Computed values

DFT-LDA run on Ga4SeS3 (No. 156) finished: atomic volume = 21.6 Å³ per atom